Simulation summary

HSEsol run on As3Ga2In2Sb [Cm, no. 8], (010) surface, 8.4 Å film finished: electron affinity = 3.8 eV
DFT (PBEsol) run on Bi2Ti2O7 [C2/m] finished: energy of formation = -2.3 eV/atom
DFT (r2SCAN) run on L12 CrPt3, Sn atom occupying a Cr lattice site (SnCr), 1 in 8 finished: density of states within about 0.4 eV of the Fermi level = 1.058 states/eV per atom, spin polarisation near the Fermi level = 47.79 %, largest spin moment on one atom = 3.249 μB
DFT (r2SCAN) run on Cd3HgTe4 [I-42m, no. 121] finished: lattice constant a = 6.565 Å, lattice constant c = 13.11 Å
DFT (r2SCAN) run on PdPt [P-6m2, no. 187], (11-20) surface, 6.8 Å film (remark: doubtful) finished: density of states within about 0.2 eV of the Fermi level = 1.784 states/eV per atom
MACE-MPA-0 (machine-learned potential) run on C3Ge2Sn5 [P3m1, no. 156], neutral Ge vacancy (VGe) (site 1 of 2), 30-atom cell, from the pure elements finished: defect formation energy = -0.4 eV
DFT (r2SCAN) run on Ba2Cr2Cu2STe5 [Pm, no. 6] (remark: doubtful: the cell and its end members may not have kept one structure) finished: energy of mixing from BaCuCrTe3 and BaCuCrS3 in the P21/m structure = 24.97 meV/atom
DFT (r2SCAN) run on AlRu3Ta2 [P4/mmm, no. 123], (110) surface, 8.8 Å film finished: mean distance to the nearest neighbour = 2.597 Å, distance between the film's outermost nuclei = 6.843 Å, shortest distance between two atoms = 2.503 Å
r2SCAN+SOC run on Pt4Rh3Ru2 [C2/m, no. 12], (100) surface, 10.9 Å film (remark: doubtful: it includes the strain energy of another functional's geometry) finished: surface energy = 2.9 J/m2
vdW-DF3-opt1 run on FeV3 [Pm-3n, no. 223], Zn atom occupying a Fe lattice site (Zn_Fe), 1 in 8 finished: density of states within about 0.4 eV of the Fermi level = 0.900 states/eV per atom
DFT (r2SCAN) run on Ag3Al2InSe6 [I-4, no. 82], Zn atom occupying an Al lattice site (ZnAl) (site 3 of 3), 1 in 4 finished: substitution energy = 1.6 eV
r2SCAN-L run on V5Se4 [I4/m] finished: density of states within about 0.4 eV of the Fermi level = 0.703 states/eV per atom
hybrid DFT (HSE06) run on CdMg4S6Zn [P2/m, no. 10], Al atom occupying a Cd lattice site (AlCd), 1 in 4 finished: calculated widest gap near the Fermi level = 2.534 eV, calculated gap between filled and empty levels = 0.000 eV
DFT (r2SCAN) run on Sb2TaTi5 [P-4m2, no. 115], neutral antisite Ta on the Ti sublattice (TaTi) (site 1 of 2), 32-atom cell finished: mean outward shift of the defect site's first shell of neighbours = -0.005 Å, largest shift of a host atom = 0.031 Å
DFT (r2SCAN) run on LaRhAsF [P4/nmm], (101) surface, 10.9 Å film finished: density of states within about 0.2 eV of the Fermi level = 0.303 states/eV per atom
r2SCAN+SOC run on HfTi3Al2 [P-3m1], Ta substituting for Hf, 1 in 6 finished: density of states within about 0.4 eV of the Fermi level = 0.900 states/eV per atom
hybrid DFT (HSE06) run on F6HgNaRb2 [I4/m, no. 87] finished: density of states within about 0.2 eV of the Fermi level = 0.508 states/eV per atom
N12 run on NbSc2Zn [P4/mmm, no. 123] finished: density of states within about 0.2 eV of the Fermi level = 0.955 states/eV per atom, mean Fermi velocity = 2.608 10⁵ m/s
DFT (r2SCAN) run on CoPtNi5 [R3m], (11-20) surface, 3.8 Å film finished: net moment = 0.9 μB/atom
SCAN+rVV10 run on IrRh2W [Amm2, no. 38], Mo atom occupying a W lattice site (MoW) (site 2 of 2), 1 in 8 (remark: doubtful: it includes the strain energy of another functional's geometry) finished: substitution energy = 0.0 eV
DFT (r2SCAN) run on O2Sr [Immm, no. 71] finished: energy of formation = -2.1 eV/atom; vs measured: O2Sr (I4/mmm): formation enthalpy -633.4 kJ/mol (298 K)
OFR2 run on In2TaTi3 [P4/mmm, no. 123], (110) surface, 9.3 Å film (remark: doubtful: it includes the strain energy of another functional's geometry) finished: surface energy = 1.8 J/m2
r2SCAN+rVV10 run on BaCoO8V2 [P-3, no. 147] finished: energy of formation = -2.3 eV/atom
hybrid DFT (HSE06) run on Ba2FeTaO6 [P4/mmm], S substituting for O (next to 2 Ta), 1 in 24 (remark: not the ground state) finished: density of states within about 0.4 eV of the Fermi level = 0.000 states/eV per atom, largest spin moment on one atom = 4.075 μB